Computed values

formula  functional  remark  Δ_rE for separately adsorbed species [eV]
NH* + * → H* + N* on Ru(10-11), with * a surface site  rev-vdW-DF2  not checked against measurements  -0.03